First-principles data

Q: What does PBEsol + transition-state theory with r2SCAN vibrations give for Rh2Si [Pnma] (exactly stoichiometric) (remark: the same calculation in r2SCAN missed its lab check on diffusion in compounds; a lower path may exist)?
A: The Ea of the net-transport (non-tracer) diffusivity of Rh along b at 300 °C is 2.56 eV, the log10 D_Rh (cm²/s) at 100 °C, ∥ b, net transport, not tracer is -36.0, the log10 D_Rh (cm²/s) at 300 °C, ∥ b, net transport, not tracer is -24.0 and the log10 D_Rh (cm²/s) at 400 °C, ∥ b, net transport, not tracer is -20.6.